- Al₃Cu₂ in P3̄m1: LAK (remark: not checked against measurements) areal ballistic conductance for transport normal to the (0001) plane 0.540 ×10¹⁵ S/m², areal ballistic conductance for transport normal to the (101̄0) plane 0.560 ×10¹⁵ S/m², areal ballistic conductance for transport normal to the (112̄0) plane 0.550 ×10¹⁵ S/m², areal ballistic conductance for transport normal to the (101̄1) plane 0.553 ×10¹⁵ S/m², average Sharvin conductance per unit area over all plane orientations 0.535 ×10¹⁵ S/m²